Calculated properties

Ag₄CuS₂(0001) (R3̄m, rhombohedral), 21.3 Å slab / DFT (r2SCAN) / work function φ 4.63 eV
Ag₄Cu₃(001) (C2/m, monoclinic), 22.6 Å slab / hybrid DFT (HSE06) / work function φ 4.10 eV
Ti3C2N (Immm), (010) surface, 10.6 Å film / DFT-PBEsol / work function φ 3.81 eV
V₃B₃C(001) (Cmcm, orthorhombic), 7.4 Å slab / r²SCAN+D3(BJ) / work function φ 4.52 eV
ordered LaTe₀.₇₅S₀.₂₅(112̄0) (R3̄m, rhombohedral), 10.9 Å slab / N12 / work function φ 2.35 eV
CaSc4Ga5 (P4/mmm), (101) surface, 9.9 Å film / DFT-PBEsol / work function φ 3.56 eV
Ti5Ru6Sb (Immm), (001) surface, 19.6 Å film / hybrid DFT (HSE06) / work function φ 4.71 eV
FePtNi₂(100) (I4̄m2, tetragonal), 7.3 Å slab / r²SCAN+rVV10 / work function φ 4.90 eV
InSnBi(112̄0) (P3m1, trigonal), 8.5 Å slab / DFT (LDA) / work function φ 4.29 eV
Nb₂W(001) (I4/mmm, tetragonal), 4.9 Å slab / SG4 / work function φ 3.50 eV
Hf₄C₃(101̄1) (R3̄m, rhombohedral), 14.1 Å slab / DFT (r2SCAN) / work function φ 4.32 eV
Ti₃CrN₄(112̄0) (R3̄m, rhombohedral), 7.4 Å slab / v2-sregTM (remark: doubtful) / work function φ 3.52 eV
MgNi₃(0001) (P6₃/mmc, hexagonal), 8.2 Å slab / hybrid DFT (HSE06) (remark: doubtful) / work function φ 4.00 eV
TiAuZn2 (F-43m), (110) surface, 11.0 Å film / BEEF-vdW / work function φ 4.60 eV
Zr₂Ge(100) (I4/mmm, tetragonal), 3.9 Å slab / r²SCAN+rVV10 / work function φ 3.69 eV
Ba₃Ag₅(010) (Cmcm, orthorhombic), 11.6 Å slab / DFT (r2SCAN) / work function φ 2.11 eV